r²SCAN+U run on VEu2O4 (#12) finished: net magnetic moment = 2.14 μB per atom
DFT (r2SCAN) run on SrIn2N2 (P63/mmc), at 300 K finished: median free path (heat carriers) = 41 nm, median speed (heat carriers) = 2.6 km/s, median lifetime (heat carriers) = 16 ps
DFT (r2SCAN) run on Al4MnZnSe8 (#5), 300 K finished: lattice thermal conductivity within one 100 nm grain (a) = 3.2 W/(m K), lattice thermal conductivity within one 100 nm grain (b) = 3.9 W/(m K), lattice thermal conductivity within one 100 nm grain (c) = 3.1 W/(m K)
r²SCAN + spin-orbit coupling run on AlCa3N3 (#14), electrons in the conduction band finished: highest power factor over relaxation time (300 K) = 16 ×10¹⁰ W/(m K² s), highest power factor over relaxation time (600 K) = 29 ×10¹⁰ W/(m K² s), highest power factor over relaxation time (900 K) = 36 ×10¹⁰ W/(m K² s)